According to RPBE on r²SCAN geometries, the Na_i defect in hexagonal Ti2AlC (P6_3/mmc, #194) (remark: not checked against measurements; a structure wasn't relaxed in its final electronic state; it pushes an atom of Al off its site) has an E_sol(Na) vs. bulk Na of 3.49 eV. At the PBEsol on r²SCAN geometries level, an extra Ni atom in amorphous SiO2 of low density (charge +2, Fermi level at mid-gap, mean over cells' lowest sites) (remark: not checked against measurements; the glass is a bond-switching model) shows a solution energy with bulk nickel as the reference state of 5.38 eV and a solution energy relative to a free Ni atom of -0.08 eV.